DFT results

DFT (r2SCAN) gives Zn3Al2Si7Se4 (space group #115) an enthalpy of formation of -0.39 eV atom⁻¹.
DFT (r2SCAN) gives Sc2BiS (space group #166) a D_calc of 6.26 g/cm3, an energy above the lowest-energy combination of other phases of 94 meV/atom, an E_coh of 4.72 eV atom⁻¹ and a DOS at EF of 0.52 per eV per atom.